At the r2SCAN level, Ni2PdSe2 in I4/mmm shows a shortest Ni–Se bond length of 2.34 Å and a shortest Pd–Se bond length of 2.53 Å.
According to r2SCAN, Nb5W2 in I4/mmm has a nearest-neighbour spacing d(W–W) of 2.76 Å, a shortest Nb–W bond length of 2.81 Å and a nearest-neighbour spacing d(Nb–Nb) of 2.84 Å.
According to r²SCAN+rVV10, In2GaI3 in Immm has a shortest Ga–I bond length of 3.26 Å and a shortest In–I bond length of 3.39 Å.
At the r²SCAN+rVV10 level, AgBaFTe in P4/nmm shows a shortest Ba–F bond length of 2.66 Å and a shortest Ag–Te bond length of 2.88 Å.
According to r2SCAN, Nb2O12P3 in Pbcn has a shortest P–O bond length of 1.52 Å and a shortest Nb–O bond length of 1.96 Å.
At the r2SCAN level, AlGa2Ti3 in Cmmm shows a shortest Ga–Al bond length of 2.78 Å, a nearest-neighbour spacing d(Ti–Ti) of 2.78 Å and a shortest Ti–Ga bond length of 2.79 Å.
According to r²SCAN+rVV10, AgPbUS4 in Imma has a shortest U–S bond length of 2.56 Å, a shortest Ag–S bond length of 2.64 Å and a shortest Pb–S bond length of 2.80 Å.
At the r2SCAN level, CuNaO8Pu2 in P-1 shows a shortest Pu–O bond length of 1.82 Å, a shortest Cu–O bond length of 1.97 Å and a shortest Na–O bond length of 2.13 Å.